Computed values

Gd2CoSi2 (space group C2/m) by PBE+U => net magnetization 2.96 μB per atom
ZrMn4In8 (space group I4/mmm) by PBE => net magnetization 0.92 μB per atom